Simulation summary

r2SCAN+rVV10 predicts that the etch step (*Si)SiCl3 + H2O(g) → *SiH + SiCl3(OH)(g) (H2O breaking the last Si-Si back bond) on Si(111), with one H on each top Si atom (1.15 nm² cell) has a zero-point correction to the activation barrier (from the adsorbed state) of -0.06 eV, a zero-point correction to the transition-state energy (relative to the separated reactants) of -0.03 eV, a zero-point correction to the adsorption energy before reaction of 0.03 eV and a zero-point correction to the reaction energy (from the separated reactants to the separated products) of -0.02 eV.
r2SCAN+rVV10 gives the reaction O-H* + O-Si(OEt)3* → (O)2Si(OEt)2* + EtOH (later ligand exchange; following O-H* + Si(OEt)4 → O-Si(OEt)3* + EtOH; the grafted Si is bonded to one O of the surface) on amorphous SiO2 with 4.1 OH/nm² (lateral cell area of 1.45 nm²) (remark: one patch of a glass that a learned potential made) a zero-point correction to the activation barrier of -0.13 eV and a zero-point correction to the reaction energy (to the separated products) of -0.05 eV.
r2SCAN+rVV10 gives the etch step (*Si)SiCl3 + *Ge-Cl → *Si-*Ge + SiCl4(g), where the two that stay were already bonded before the step (SiCl4 leaving, with a neighbour's Cl; once the site has reacted with 2 HCl) on Si0.5Ge0.5(100)(2×1) with one Cl per dimer atom (A = 1.22 nm² per surface cell) (remark: includes the strain of a crowded layer; one random arrangement of the alloy) a zero-point correction to the activation barrier of -0.03 eV and a zero-point correction to the reaction energy (to the separated products) of -0.04 eV.